Simulation summary

Pt-Ag compound PtAg3 (space group C2/m, no. 12), (010) facet, 8.5 Å slab by BEEF-vdW (remark: doubtful) → average DOS within approximately ±0.2 eV of the Fermi level 0.262 states/eV per atom
barium gold silver germanide BaAuAgGe2 (space group I-4m2, no. 119) by r²SCAN → average DOS within approximately ±0.4 eV of the Fermi level 0.352 states/eV per atom
CdBa2PoO6 (space group Fm-3m, no. 225), I-for-Po substitution (IPo), substitution level 1/4 by GGA-PBEsol (remark: doubtful) → substitution energy -0.19 eV
vanadium tin sulfide VSn3S8 (space group R-3m, no. 166) by DFT-LDA → average DOS within approximately ±0.4 eV of the Fermi level 0.451 states/eV per atom, spin polarization ratio near the Fermi energy 40.24 %, max. atomic spin moment m_s 0.786 μB
1T-HfSe2, free-standing 2D crystal, 4-layer by PBE0@PBE → computed electronic band gap 1.97 eV [experimental value: HfSe2 (P-3m1): band gap 1.13 eV (n-type)]
zinc thallium indium selenide Zn3TlInSe6 (space group R3, no. 146) by AM05 (remark: doubtful: it includes the strain energy of another functional's geometry) → ΔE_f -0.50 eV per atom
Ga7P6As (space group Cm, no. 8), Se-for-P substitution (SeP) (site 1 of 6), substitution level 1/12 by optPBE-vdW → substitution energy 0.65 eV
zirconium tantalum tungsten carbide ZrTaW2C4 (space group P21/m, no. 11), (001) facet, 9.0 Å slab by HSE (remark: doubtful: it includes the strain energy of another functional's geometry) → E_surf 1.55 J/m²
Nb-Mo compound Nb2Mo3 (space group C2/m, no. 12), (100) facet, 12.9 Å slab by r²SCAN → average DOS within approximately ±0.2 eV of the Fermi level 0.651 states/eV per atom
Al3GaSi2O10 (space group Cm) by r²SCAN → computed electronic band gap 5.54 eV
hafnium zirconium sulfide HfZr3S6 (space group C2/m, no. 12), C-for-S substitution (CS) (site 2 of 2), substitution level 1/18 by AM05 (remark: doubtful: the cells may differ in a second way, such as a distortion that only some of them made, so their differences needn't come from the stated change) → average DOS within approximately ±0.4 eV of the Fermi level 0.366 states/eV per atom
Fe6GeSi (space group P4/mmm, no. 123), neutral Fe-site vacancy (VFe) (next to 8 Fe, 2 Ge and 2 Si), vs. pure elements, 32 atoms/cell by r²SCAN → energy of formation 1.52 eV
zirconium copper arsenide Zr2CuAs4 (space group P-4m2, no. 115), neutral As-site vacancy (VAs) (site 2 of 3), vs. pure elements, 28 atoms/cell by r²SCAN (remark: doubtful) → energy of formation 0.28 eV
BaSb2B2O7 (space group R32, no. 155) by GGA-PBEsol → ΔE_f -2.22 eV per atom
Ca-Y-Cu-Ga compound CaYCu2Ga4 (space group Amm2, no. 38), (110) facet, 8.9 Å slab by r²SCAN → mean nearest-neighbour (NN) spacing 2.551 Å, geometric slab thickness excluding atomic radii 8.056 Å, minimum atomic pair distance r_min 2.405 Å
scandium germanide ScGe3 (space group Cmcm, no. 63), (001) facet, 9.5 Å slab by HSE (remark: doubtful: it includes the strain energy of another functional's geometry) → E_surf 1.12 J/m²
hexagonal YH3O3, (0001) facet, 5.2 Å slab by HSE → VBM depth below vacuum 6.57 eV
lead tin selenide PbSnSe2 (space group R3m, no. 160), free-standing 2D crystal, number of layers: 1 by rVV10 (remark: doubtful: the gap is so narrow that the bands may be inverted) → m_h* (harmonic average over directions) 0.482 m₀
MgSc6HfO12 (space group C2), neutral Hf-on-Sc antisite (site 2 of 4), 40-atom cell by HSE → computed maximum bandgap in the neighbourhood of the Fermi energy 3.944 eV, computed occupied-unoccupied gap 1.164 eV, total spin moment per cell 1 μB, max. atomic spin moment m_s 0.201 μB
K2SrSnCl6 (space group R3), neutral Sr-on-K antisite (site 1 of 2), 30-atom cell, from the pure elements by r²SCAN → energy of formation -0.54 eV
ReTl2Cl2Br4 (space group C2/m, no. 12), (001) facet, 11.8 Å slab by r2SCAN+rVV10 (remark: not the ground state) → computed electronic band gap 1.37 eV
Fe-Pt-Pd compound Fe4Pt5Pd (space group P4/mmm, no. 123), Ni-for-Fe substitution (NiFe) (site 2 of 2), x_Ni = 12.5% by GGA-PBEsol → average DOS within approximately ±0.4 eV of the Fermi level 0.962 states/eV per atom, spin polarization ratio near the Fermi energy -18.45 %, total spin moment per cell 24.98 μB, max. atomic spin moment m_s 3.090 μB
InHg2AgSe3S (space group Cm, no. 8) by HSE (remark: doubtful: it includes the strain energy of another functional's geometry) → energy relative to the composition-weighted average of AgHg2InS4 and AgHg2InSe4 in their I-42m forms 2.420 meV atom⁻¹
Zn4STe3 (space group Amm2, no. 38), neutral interstitial Te (Te_i), vs. pure elements, 32 atoms/cell by r²SCAN → energy of formation 1.97 eV